Within PBEsol, Ge6S5Se7 (space group P1) (remark: doubtful: the cell and its end members may not have kept one structure) is found to have an energy of mixing from GeSe2 and GeS2 in the Fdd2 structure of 2.597 meV/atom.